Relaxed structures from a DFT study of AlCl adsorbed on Al-terminated D023-ZrAl3(110)

They can include metastable forms and reference structures, such as a clean host or a free molecule. Learned potentials proposed many of the starting structures, and made any amorphous part.

A slab (Al67ClZr18), relaxed in rev-vdW-DF2 with the first 48 atoms held:
86
Lattice="12.1265 0 0 -0.2084 12.1247 0 0 0 25" pbc="T T F"
Al 6.063 0 6
Al 0.993 1.01 6
Al 8.05 2.021 6
Al 2.979 3.031 6
Al 10.036 4.042 6
Al 4.966 5.052 6
Al -0.104 6.062 6
Al 6.952 7.073 6
Al 1.882 8.083 6
Al 8.938 9.094 6
Al 3.869 10.104 6
Al 10.925 11.114 6
Al 3.529 0.505 7.417
Zr 10.662 1.439 7.417
Zr 5.437 2.602 7.417
Al 0.444 3.537 7.417
Al 7.502 4.546 7.417
Zr 2.508 5.481 7.417
Zr 9.41 6.644 7.417
Al 4.416 7.579 7.417
Al 11.474 8.588 7.417
Zr 6.481 9.523 7.417
Zr 1.256 10.685 7.417
Al 8.389 11.62 7.417
Al 6.063 0 8.834
Al 0.993 1.01 8.834
Al 8.05 2.021 8.834
Al 2.979 3.031 8.834
Al 10.036 4.042 8.834
Al 4.966 5.052 8.834
Al -0.104 6.062 8.834
Al 6.952 7.073 8.834
Al 1.882 8.083 8.834
Al 8.938 9.094 8.834
Al 3.869 10.104 8.834
Al 10.925 11.114 8.834
Zr 3.451 0.581 10.25
Al 10.584 1.516 10.25
Al 5.515 2.525 10.25
Zr 0.522 3.46 10.25
Zr 7.423 4.623 10.25
Al 2.43 5.558 10.25
Al 9.488 6.567 10.25
Zr 4.495 7.502 10.25
Zr 11.396 8.665 10.25
Al 6.403 9.599 10.25
Al 1.334 10.608 10.25
Zr 8.467 11.543 10.25
Al 6.068 0.003 11.588
Al 8.052 2.033 11.589
Al 10.024 4.038 11.589
Al 12.02 6.058 11.588
Al 1.884 8.082 11.588
Al 3.87 10.102 11.588
Al 1.012 1.024 11.738
Al 2.969 3.018 11.716
Al 4.977 5.066 11.722
Al 6.938 7.061 11.722
Al 8.952 9.105 11.716
Al 10.911 11.095 11.738
Zr 10.639 1.462 13.058
Zr 5.44 2.595 13.059
Zr 2.501 5.489 13.056
Zr 9.417 6.641 13.059
Zr 6.473 9.53 13.056
Zr 1.261 10.681 13.066
Al 0.521 3.487 13.34
Al 8.441 11.544 13.341
Al 3.491 0.554 13.368
Al 7.441 4.605 13.421
Al 4.48 7.516 13.411
Al 11.424 8.625 13.369
Al 7.982 2.013 14.238
Al 10.042 4.111 14.238
Al -0.094 6.07 14.248
Al 1.887 8.082 14.247
Al 3.87 10.099 14.247
Al 5.848 12.115 14.248
Al 1.062 0.976 14.586
Al 2.96 3.005 14.556
Al 4.969 5.062 14.551
Al 6.942 7.07 14.55
Al 8.964 9.114 14.556
Al 10.96 11.048 14.585
Al 10.532 1.581 15.706
Cl 10.371 1.752 17.809

A slab (Al67ClZr18), relaxed in rev-vdW-DF2 with the first 48 atoms held:
86
Lattice="12.1265 0 0 -0.2084 12.1247 0 0 0 25" pbc="T T F"
Al 6.063 0 6
Al 0.993 1.01 6
Al 8.05 2.021 6
Al 2.979 3.031 6
Al 10.036 4.042 6
Al 4.966 5.052 6
Al -0.104 6.062 6
Al 6.952 7.073 6
Al 1.882 8.083 6
Al 8.938 9.094 6
Al 3.869 10.104 6
Al 10.925 11.114 6
Al 3.529 0.505 7.417
Zr 10.662 1.439 7.417
Zr 5.437 2.602 7.417
Al 0.444 3.537 7.417
Al 7.502 4.546 7.417
Zr 2.508 5.481 7.417
Zr 9.41 6.644 7.417
Al 4.416 7.579 7.417
Al 11.474 8.588 7.417
Zr 6.481 9.523 7.417
Zr 1.256 10.685 7.417
Al 8.389 11.62 7.417
Al 6.063 0 8.834
Al 0.993 1.01 8.834
Al 8.05 2.021 8.834
Al 2.979 3.031 8.834
Al 10.036 4.042 8.834
Al 4.966 5.052 8.834
Al -0.104 6.062 8.834
Al 6.952 7.073 8.834
Al 1.882 8.083 8.834
Al 8.938 9.094 8.834
Al 3.869 10.104 8.834
Al 10.925 11.114 8.834
Zr 3.451 0.581 10.25
Al 10.584 1.516 10.25
Al 5.515 2.525 10.25
Zr 0.522 3.46 10.25
Zr 7.423 4.623 10.25
Al 2.43 5.558 10.25
Al 9.488 6.567 10.25
Zr 4.495 7.502 10.25
Zr 11.396 8.665 10.25
Al 6.403 9.599 10.25
Al 1.334 10.608 10.25
Zr 8.467 11.543 10.25
Al 6.062 0 11.589
Al 8.049 2.022 11.59
Al 10.029 4.047 11.591
Al 12.02 6.043 11.598
Al 1.901 8.085 11.598
Al 3.862 10.111 11.591
Al 1.011 1.009 11.732
Al 2.966 3.013 11.724
Al 4.984 5.066 11.724
Al 6.953 7.055 11.732
Al 8.954 9.107 11.731
Al 10.913 11.1 11.727
Al 11.539 8.523 12.961
Zr 10.657 1.442 13.06
Zr 5.451 2.588 13.052
Zr 2.502 5.487 13.056
Zr 9.444 6.653 13.116
Zr 6.477 9.526 13.061
Zr 1.246 10.651 13.114
Al 3.461 0.555 13.427
Al 0.518 3.457 13.407
Al 7.449 4.613 13.431
Al 4.495 7.505 13.408
Al 8.448 11.563 13.378
Al 6.066 0.003 14.245
Al 8.045 2.017 14.245
Al 10.048 4.024 14.246
Al 3.885 10.092 14.246
Al -0.057 6.012 14.28
Al 1.93 8.038 14.283
Al 2.979 3.018 14.543
Al 4.977 5.051 14.543
Al 1 1.038 14.564
Al 6.922 7.067 14.563
Al 8.865 9.121 14.614
Al 10.895 11.182 14.607
Al 11.34 8.712 15.497
Cl 11.935 8.132 17.473

A slab (Al67ClZr18), relaxed in rev-vdW-DF2 with the first 48 atoms held:
86
Lattice="12.1265 0 0 -0.2084 12.1247 0 0 0 25" pbc="T T F"
Al 6.063 0 6
Al 0.993 1.01 6
Al 8.05 2.021 6
Al 2.979 3.031 6
Al 10.036 4.042 6
Al 4.966 5.052 6
Al -0.104 6.062 6
Al 6.952 7.073 6
Al 1.882 8.083 6
Al 8.938 9.094 6
Al 3.869 10.104 6
Al 10.925 11.114 6
Al 3.529 0.505 7.417
Zr 10.662 1.439 7.417
Zr 5.437 2.602 7.417
Al 0.444 3.537 7.417
Al 7.502 4.546 7.417
Zr 2.508 5.481 7.417
Zr 9.41 6.644 7.417
Al 4.416 7.579 7.417
Al 11.474 8.588 7.417
Zr 6.481 9.523 7.417
Zr 1.256 10.685 7.417
Al 8.389 11.62 7.417
Al 6.063 0 8.834
Al 0.993 1.01 8.834
Al 8.05 2.021 8.834
Al 2.979 3.031 8.834
Al 10.036 4.042 8.834
Al 4.966 5.052 8.834
Al -0.104 6.062 8.834
Al 6.952 7.073 8.834
Al 1.882 8.083 8.834
Al 8.938 9.094 8.834
Al 3.869 10.104 8.834
Al 10.925 11.114 8.834
Zr 3.451 0.581 10.25
Al 10.584 1.516 10.25
Al 5.515 2.525 10.25
Zr 0.522 3.46 10.25
Zr 7.423 4.623 10.25
Al 2.43 5.558 10.25
Al 9.488 6.567 10.25
Zr 4.495 7.502 10.25
Zr 11.396 8.665 10.25
Al 6.403 9.599 10.25
Al 1.334 10.608 10.25
Zr 8.467 11.543 10.25
Al 8.05 2.02 11.589
Al 10.037 4.041 11.589
Al -0.098 6.056 11.59
Al 1.864 8.081 11.599
Al 3.87 10.122 11.599
Al 5.862 12.118 11.59
Al 1.007 1.029 11.725
Al 2.962 3.032 11.732
Al 4.978 5.066 11.728
Al 6.938 7.06 11.729
Al 8.937 9.111 11.732
Al 10.906 11.1 11.725
Al 4.354 7.639 12.962
Zr 10.648 1.454 13.052
Zr 5.442 2.599 13.06
Zr 2.517 5.515 13.113
Zr 9.413 6.639 13.06
Zr 6.446 9.512 13.114
Zr 1.262 10.679 13.056
Al 3.454 0.584 13.408
Al 0.512 3.487 13.427
Al 7.443 4.604 13.376
Al 11.394 8.661 13.407
Al 8.441 11.552 13.428
Al 6.051 0.017 14.246
Al 8.053 2.024 14.245
Al 10.033 4.038 14.245
Al 12.005 6.074 14.246
Al 1.834 8.128 14.282
Al 3.822 10.152 14.281
Al 0.993 1.023 14.544
Al 10.912 11.114 14.543
Al 2.974 3.004 14.563
Al 4.996 4.986 14.61
Al 7.024 7.043 14.612
Al 8.967 9.098 14.564
Al 4.55 7.458 15.499
Cl 3.965 8.035 17.479

A slab (Al67ClZr18), relaxed in rev-vdW-DF2 with the first 48 atoms held:
86
Lattice="12.1265 0 0 -0.2084 12.1247 0 0 0 25" pbc="T T F"
Al 6.063 0 6
Al 0.993 1.01 6
Al 8.05 2.021 6
Al 2.979 3.031 6
Al 10.036 4.042 6
Al 4.966 5.052 6
Al -0.104 6.062 6
Al 6.952 7.073 6
Al 1.882 8.083 6
Al 8.938 9.094 6
Al 3.869 10.104 6
Al 10.925 11.114 6
Al 3.529 0.505 7.417
Zr 10.662 1.439 7.417
Zr 5.437 2.602 7.417
Al 0.444 3.537 7.417
Al 7.502 4.546 7.417
Zr 2.508 5.481 7.417
Zr 9.41 6.644 7.417
Al 4.416 7.579 7.417
Al 11.474 8.588 7.417
Zr 6.481 9.523 7.417
Zr 1.256 10.685 7.417
Al 8.389 11.62 7.417
Al 6.063 0 8.834
Al 0.993 1.01 8.834
Al 8.05 2.021 8.834
Al 2.979 3.031 8.834
Al 10.036 4.042 8.834
Al 4.966 5.052 8.834
Al -0.104 6.062 8.834
Al 6.952 7.073 8.834
Al 1.882 8.083 8.834
Al 8.938 9.094 8.834
Al 3.869 10.104 8.834
Al 10.925 11.114 8.834
Zr 3.451 0.581 10.25
Al 10.584 1.516 10.25
Al 5.515 2.525 10.25
Zr 0.522 3.46 10.25
Zr 7.423 4.623 10.25
Al 2.43 5.558 10.25
Al 9.488 6.567 10.25
Zr 4.495 7.502 10.25
Zr 11.396 8.665 10.25
Al 6.403 9.599 10.25
Al 1.334 10.608 10.25
Zr 8.467 11.543 10.25
Al 6.056 0.006 11.59
Al 8.048 2.003 11.599
Al 10.054 4.043 11.599
Al 12.016 6.069 11.59
Al 1.881 8.083 11.589
Al 3.868 10.105 11.589
Al 1.012 1.024 11.725
Al 2.981 3.014 11.732
Al 4.98 5.065 11.729
Al 6.94 7.058 11.728
Al 8.956 9.092 11.731
Al 10.911 11.096 11.725
Al 7.564 4.486 12.963
Zr 10.656 1.446 13.056
Zr 5.472 2.612 13.114
Zr 2.505 5.485 13.06
Zr 9.402 6.61 13.113
Zr 6.477 9.526 13.06
Zr 1.271 10.671 13.052
Al 3.478 0.572 13.427
Al 0.524 3.464 13.408
Al 4.476 7.521 13.377
Al 11.406 8.638 13.427
Al 8.464 11.542 13.407
Al -0.086 6.051 14.246
Al 1.886 8.087 14.245
Al 3.866 10.101 14.245
Al 5.867 12.108 14.246
Al 8.096 1.974 14.282
Al 10.084 3.997 14.282
Al 1.006 1.01 14.543
Al 10.926 11.102 14.544
Al 2.951 3.026 14.563
Al 4.897 5.081 14.611
Al 6.923 7.139 14.611
Al 8.944 9.122 14.563
Al 7.372 4.668 15.501
Cl 7.955 4.095 17.482

A slab (Al67ClZr18), relaxed in rev-vdW-DF2 with the first 48 atoms held:
86
Lattice="12.1265 0 0 -0.2084 12.1247 0 0 0 25" pbc="T T F"
Al 6.063 0 6
Al 0.993 1.01 6
Al 8.05 2.021 6
Al 2.979 3.031 6
Al 10.036 4.042 6
Al 4.966 5.052 6
Al -0.104 6.062 6
Al 6.952 7.073 6
Al 1.882 8.083 6
Al 8.938 9.094 6
Al 3.869 10.104 6
Al 10.925 11.114 6
Al 3.529 0.505 7.417
Zr 10.662 1.439 7.417
Zr 5.437 2.602 7.417
Al 0.444 3.537 7.417
Al 7.502 4.546 7.417
Zr 2.508 5.481 7.417
Zr 9.41 6.644 7.417
Al 4.416 7.579 7.417
Al 11.474 8.588 7.417
Zr 6.481 9.523 7.417
Zr 1.256 10.685 7.417
Al 8.389 11.62 7.417
Al 6.063 0 8.834
Al 0.993 1.01 8.834
Al 8.05 2.021 8.834
Al 2.979 3.031 8.834
Al 10.036 4.042 8.834
Al 4.966 5.052 8.834
Al -0.104 6.062 8.834
Al 6.952 7.073 8.834
Al 1.882 8.083 8.834
Al 8.938 9.094 8.834
Al 3.869 10.104 8.834
Al 10.925 11.114 8.834
Zr 3.451 0.581 10.25
Al 10.584 1.516 10.25
Al 5.515 2.525 10.25
Zr 0.522 3.46 10.25
Zr 7.423 4.623 10.25
Al 2.43 5.558 10.25
Al 9.488 6.567 10.25
Zr 4.495 7.502 10.25
Zr 11.396 8.665 10.25
Al 6.403 9.599 10.25
Al 1.334 10.608 10.25
Zr 8.467 11.543 10.25
Al 6.064 0.001 11.586
Al 8.043 2.021 11.59
Al 10.038 4.046 11.59
Al -0.099 6.056 11.592
Al 1.883 8.076 11.618
Al 3.867 10.106 11.608
Al 1.004 1.025 11.725
Al 2.963 3.035 11.716
Al 4.981 5.064 11.723
Al 6.947 7.073 11.71
Al 8.945 9.112 11.729
Al 10.91 11.101 11.723
Zr 10.636 1.456 13.044
Al 4.417 7.596 13.001
Zr 5.421 2.616 13.051
Zr 2.536 5.488 13.113
Zr 9.399 6.647 13.073
Zr 6.452 9.541 13.064
Zr 1.26 10.671 13.056
Al 3.449 0.575 13.423
Al 0.487 3.486 13.405
Al 11.402 8.655 13.431
Al 8.441 11.568 13.427
Al 7.378 4.652 13.46
Al 6.054 0.042 14.235
Al 8.026 2.049 14.243
Al 10.011 4.046 14.244
Al 12.015 6.067 14.244
Al 1.905 8.093 14.329
Al 3.854 10.12 14.318
Al 0.977 1.018 14.531
Al 2.928 3 14.529
Al 10.909 11.116 14.537
Al 6.913 7.117 14.589
Al 8.946 9.11 14.553
Al 4.978 4.992 14.894
Al 4.462 7.716 15.612
Cl 5.204 4.347 16.982
